compound  symmetry  case  method  result  experimental value
Cu2CdVS2Se2  Fmm2  -  SevenNet-0 (machine-learned potential)  softest optical mode frequency at q = 0 (negative if unstable) 45.18 1/cm  -
monoclinic GaPS₂Se₂  C2  -  PBEsol  bulk modulus B0 23 GPa  -
orthorhombic B₅N₄P  Imm2  -  PBEsol  ΔHf -0.83 eV/atom  -
rhombohedral ordered Cs₀.₅Rb₀.₅H  R3m  -  MACE-MPA-0 (machine-learned potential)  bulk modulus B0 15 GPa  -
trigonal BiAlCl₆  P312  -  r2SCAN+D3(BJ)  ΔHf -1.49 eV/atom  -
Hf2TiRu3Fe3Ge3  Imm2  -  SevenNet-0 (machine-learned potential)  volume 14.1 Å³/atom  -
tetragonal BeSe  P4/nmm  -1% uniaxial strain along [100]  rVV10  calculated bandgap energy 2.57 eV  unstrained BeSe (F-43m): band gap = 4.2 eV
tetragonal In₃Zr  I4/mmm  -1.2% biaxial strain in the (001) plane  PET-MAD-S 1.6 (machine-learned potential)  total energy per atom referenced to zero strain 3.435 meV/atom; mean in-plane stress σ∥ (positive = tensile) -2.114 GPa  -
rhombohedral ordered ZnS₀.₈Te₀.₂  R3m  -  r2SCAN+D3(BJ)-ATM  volume 21.0 Å³/atom  -
monoclinic Zr₃CaSr₂N₆  C2/m  -  PBEsol  vt (polycrystal) 4.572 km/s; θD from elastic constants 626.3 K  -
orthorhombic Au₅Nb  Cmmm  -  r²SCAN  DOS within ~0.2 eV of EF 0.792 states/eV per atom  -
MgLaPtGe2  I-4m2  -  LDA+U  DOS within ~0.2 eV of EF 0.246 states/eV per atom  -
PbCdSn2Se4  P2/m  -  r²SCAN  volume 26.8 Å³/atom  -
cubic PtZrGe  F4̄3m  -  DD-r2SCANH  calculated bandgap energy 1.58 eV  -
tetragonal Ag₂MgGeSe₄  I4̄  -  PBEsol  volume 25.2 Å³/atom  -
monoclinic CaSr₂BaSe₄  P2/m  -1% uniaxial strain along [100]  AM05  total energy per atom referenced to zero strain 0.599 meV/atom; σ (uniaxial, tension positive) -0.582 GPa  -
rhombohedral Al₂MgSe₄  R3̄m  -  DD-RSH-CAM  calculated minimum vertical band gap 2.498 eV  -
trigonal AlInSc₂N₄  P3m1  -  r²SCAN  hole conductivity effective mass (directional harmonic mean) 0.649 m0  -
monoclinic Cu₂Ir₃CoBa₂  Pm  -  HSE06  magnetization M 0.34 μB per atom  -
orthorhombic TiZnO₃  Cmc2₁  -  WC  calculated bandgap energy 2.43 eV  TiZnO3 (R-3): band gap = 3.1 eV
monoclinic ordered Sn₀.₂₅Ge₀.₇₅S  Pm  on the lattice of SnGe3Se4  r2SCAN+rVV10  softest optical mode frequency at q = 0 (negative if unstable) 36.49 1/cm  -
SnGe7  I-42m  -  vdW-DF3-opt2  ΔHf 0.18 eV/atom  -
tetragonal SnPt₂Ir  P4/mmm  -  PBEsol+SOC  DOS within ~0.2 eV of EF 0.582 states/eV per atom  -
tetragonal ordered Ga₀.₂Al₀.₈N  I4/m  at 8 GPa  r2SCAN+D4  calculated bandgap energy 4.42 eV  -